## Ge2HfRh (Pbam)
r2SCAN meta-GGA results
unscreened plasma energy of free electrons: 2.14 eV
least unscreened plasma energy over polarisations: 1.84 eV
lowest plasmon: 19.19 eV
sunlight absorbed by an opaque piece: 47 %
daylight through a 10 nm film: 24 %
width of hyperbolic range: 0.00 eV

## Co2RhTe6 (C2/m)
r2SCAN meta-GGA results
permittivity at 633 nm (ε1): 8.6
permittivity at 633 nm (ε2): 26